When ordered Mg0.125Cd0.875O in #156 is calculated with r2SCAN, the bulk modulus is 106 GPa.

We ran r2SCAN on monoclinic BiBa2SbO6 and found that its electrons per atom (filled shells, Ba 5p) is 5.9, its band centre from the valence band top (filled shells, Ba 5p) is -11.71 eV, its electrons per atom (filled shells, Bi 6s) is 1.7, its band centre from the valence band top (filled shells, Bi 6s) is -8.17 eV, its electrons per atom (filled shells, Bi 6p) is 1.3 and its band centre from the valence band top (filled shells, Bi 6p) is -4.72 eV.

In the lab, GeS (alpha-SnS type, Pnma) shows a bulk modulus of 40.7 GPa. When GeS in P21/m is calculated with r²SCAN+rVV10, the bulk modulus is 28 GPa.

We ran r2SCAN on Rh5Mg2Ge in #55 and found that its states at the Fermi level per eV per atom of its element (Rh 4d) is 0.90, its states at the Fermi level per eV per atom of its element (Ge 4s) is 0.057 and its states at the Fermi level per eV per atom of its element (Ge 4p) is 0.35.

When Zn6Cu2Mn in #12 is calculated with r2SCAN, the elastic constant (C11) is 123 GPa, the elastic constant (C12) is 97.7 GPa, the elastic constant (C13) is 98.0 GPa, the elastic constant (C22) is 141 GPa, the elastic constant (C23) is 93.8 GPa and the elastic constant (C33) is 134 GPa.

We ran r2SCAN on Nb6InSi in Pm-3 and found that its mean Bader basin volume (Nb) is 17.0 Å³, its mean Bader basin volume (In) is 20.2 Å³ and its mean Bader basin volume (Si) is 19.2 Å³.

When TiNp3Rb3S8 in #166 is calculated with r²SCAN+rVV10, the volume is 28.5 Å³ per atom.

We ran r2SCAN on UCm2N4 in #55 and found that its mean electron mass is 3.70 electron masses.

We ran r²SCAN+rVV10 on Sn2BiSb in R-3m and found that its elastic constant (C11) is 93.4 GPa, its elastic constant (C12) is 32.7 GPa, its elastic constant (C13) is 47.0 GPa, its elastic constant (C33) is 78.4 GPa, its elastic constant (C44) is 44.6 GPa and its elastic constant (C14) is 20.8 GPa.

When MnNiCuO4 in #74 is calculated with r²SCAN+U, the energy of formation is -1.36 eV per atom.

When C16H6O10Ti2 in #98 is calculated with r²SCAN+rVV10, the energy of formation is -0.88 eV per atom.

When Sb2Te3 in C2/m is calculated with r²SCAN+rVV10, the distance to the next valence band is 0.41 eV.